Calculations on CaAgTeBr (space group R-3m) with rev-vdW-DF2 yield a hole effective mass (harmonic mean over directions) of 0.503 m_0.
With PBEsol+SOC, we obtain for SrPtCl₆ (space group R3̄m) a hole effective mass (harmonic mean over directions) of 4.476 m_0.
Calculations on CO₂ (space group P4₂/mnm) with optB88-vdW (remark: doubtful) yield a hole effective mass (harmonic mean over directions) of 2.952 m_0.
With rVV10, we obtain for C₅H₉NO₆S (space group P1̄) (remark: doubtful) a hole effective mass (harmonic mean over directions) of 5.013 m_0.
Calculations on Ge2Bi2S2Te3 (space group R3m) (+1.6% biaxial strain in the (0001) plane) with rev-vdW-DF2 yield a hole effective mass (harmonic mean over directions) of 0.975 m_0, an energy difference ΔE with respect to the unstrained lattice of 3.021 meV per atom and an avg. in-plane stress (+ = tension) of 1.031 GPa.
Calculations on PS₂ (space group C2/m) (same cell size and shape as AsS₂) with r²SCAN+D3(BJ) yield a hole effective mass (harmonic mean over directions) of 0.316 m_0.
With r²SCAN+D3(BJ), we obtain for BiS₂ (space group C2/m) (-1.6% [001] uniaxial strain) (remark: doubtful) a hole effective mass (harmonic mean over directions) of 0.325 m_0.
With TASK, we obtain for CdTiN2 (space group P3m1) a hole effective mass (harmonic mean over directions) of 0.402 m_0.
With rVV10, we obtain for C3H5N9 (space group P-1) (remark: doubtful) a hole effective mass (harmonic mean over directions) of 5.446 m_0.
Calculations on CsNiIrCl₆ (space group P312) with HLE17 (remark: doubtful) yield a hole effective mass (harmonic mean over directions) of 4.269 m_0.
Calculations on SrMg2P2O8 (space group R-3) with AM05 (remark: doubtful) yield a hole effective mass (harmonic mean over directions) of 2.309 m_0.
Calculations on RbKS₅ (space group Cm) (same cell size and shape as RbKSe₅) with DFT-r2SCAN yield a hole effective mass (harmonic mean over directions) of 1.675 m_0.
Calculations on BaYO6I (space group P312) with DFT-r2SCAN yield a hole effective mass (harmonic mean over directions) of 1.581 m_0, a G_Hill of 32.63 GPa, a Young's modulus (Voigt–Reuss–Hill average) of 86.07 GPa, a C11 of 168.3 GPa and a C12 of 96.28 GPa.
With DFT-r2SCAN, we obtain for Sr₄MgZnSb₄ (space group Cm) ((001) biaxial strain, ε = -0.75%) a hole effective mass (harmonic mean over directions) of 0.302 m_0, an energy difference ΔE with respect to the unstrained lattice of 0.855 meV per atom and an avg. in-plane stress (+ = tension) of -0.516 GPa.
With PBEsol+D3(BJ), we obtain for C10H6Tl2F4N4 (space group C2/m) (at 3 GPa) (remark: doubtful) a hole effective mass (harmonic mean over directions) of 2.049 m_0.
With AM05, we obtain for tungsten bronze K₂LaNb₅O₁₅ a hole effective mass (harmonic mean over directions) of 2.282 m_0.